Calculated properties

Ag2CdSiSeS3 (space group Cm), (001) surface by DFT-r2SCAN (remark: may be polar) -> E_surf 0.96 J/m2
tetragonal RbNbSBr4 (space group P4/n), (121)-oriented surface by DFT-r2SCAN -> E_surf 0.07 J/m2
Mo2BeB (space group Amm2), (113) surface by DFT-r2SCAN -> E_surf 3.56 J/m2
monoclinic Sr2YSbO6 (space group P2_1/c), (10-1)-oriented surface by DFT-r2SCAN -> E_surf 1.36 J/m2
Mg2P2Se6 (space group C2/m), (001) surface by r2SCAN+rVV10 -> E_surf 0.13 J/m2
orthorhombic strontium copper germanide Sr3Cu4Ge4 (space group Immm), (011)-oriented surface by DFT-r2SCAN -> E_surf 0.97 J/m2
orthorhombic cesium silver tantalum selenide Cs2AgTaSe4 (space group Fddd), (012)-oriented surface by DFT-r2SCAN -> E_surf 0.17 J/m2
tetragonal zirconium tantalum silicide Zr5TaSi4 (space group P4/m), (130)-oriented surface by DFT-r2SCAN -> E_surf 2.32 J/m2